Computed values

| Formula | Symmetry | Case | Theory | Ionization potential [eV] |
|---|---|---|---|---|
| W2S3Te | C2/m, #12 | two-dimensional structure, 2 ML | HISS | 4.78 |
| AgSbS2 | P2/c | (001) surface, 16.2 Å film | mTASK | 4.76 |
| Hg2CdMgTe4(11-20) surface | R3m, #160 | thickness t = 6.9 Å | r2SCAN | 5.34 |
| CdLiBO3(1 1 0) surface | P-1, #2 | thickness t = 4.4 Å | HSEsol | 6.48 |